Simulation summary

| crystal | system | theory | remark | reaction energy (each species adsorbed separately) [eV] |
|---|---|---|---|---|
| formation of Rh(acac)* and O* from RhO(acac)* on the Rh(100) facet | acac: acetylacetonate | optB88-vdW//rev-vdW-DF2 | this method puts whole depositions too far uphill | 0.14 |
| I atom transfer from adsorbed AlFI$_{2}$ to the Al-terminated Ni$_{2}$Al$_{3}$(10$\bar{1}$1) surface, leaving AlFI* | - | optB88-vdW//rev-vdW-DF2 | this method puts whole depositions too far uphill | -0.05 |
| the reaction CH3CH2OH* → CH3CH2O* + H* on Ir(111) precovered with 1.9 (EtCp) per nm² | 1.61 nm² cell | r²SCAN+rVV10//rev-vdW-DF2 | not checked against measurements | 0.05 |
| SiHCl$_{2}$–H bond-breaking step SiH$_{2}$Cl$_{2}$* → SiHCl$_{2}$* + H* on Si-terminated CoSi$_{2}$(111) with 3.6 CO nm⁻² preadsorbed | 1.12 nm² cell | rev-vdW-DF2 | not checked against measurements | -0.44 |
| H atom transfer from adsorbed CH$_{3}$C(CH$_{3}$)NC(CH$_{3}$)NCH(CH$_{2}$)CH$_{2}$ to the Al-terminated NiAl(100) surface, leaving CH$_{3}$C(CH$_{2}$)NC(CH$_{3}$)NCH(CH$_{2}$)CH$_{2}$* | - | optB88-vdW//rev-vdW-DF2 | not checked against measurements | -0.34 |